Calculated properties

When ZrBi (space group No. 198) is calculated with r2SCAN, the calculated band gap is 0.00 eV.

Experiment gives CaV2O4 (calcium ferrite type, Pnma) an optical gap of 0.07 eV (polycrystal, optical conductivity). When CaV$_{2}$O$_{4}$ (space group No. 70) is calculated with HSE06, the calculated band gap is 2.62 eV.

When Mg$_{2}$CdOsO$_{6}$ (space group No. 146) is calculated with HSE06, the calculated band gap is 0.69 eV.

When HfRhSi$_{2}$ (space group No. 63) is calculated with r2SCAN, the calculated band gap is 0.00 eV.

We ran HSE06 on Fr$_{2}$In$_{4}$O$_{7}$ (space group No. 162) and found that its calculated band gap is 2.76 eV.

When Li$_{2}$MnP$_{2}$O$_{7}$ (space group No. 14) is calculated with HSE06, the calculated band gap is 5.75 eV.

When α-MnCl$_{2}$·4H$_{2}$O is calculated with HSE06, the calculated band gap is 5.35 eV.

We ran HSE06 on SrBeHf$_{2}$N$_{4}$ (space group No. 63) and found that its calculated band gap is 1.56 eV.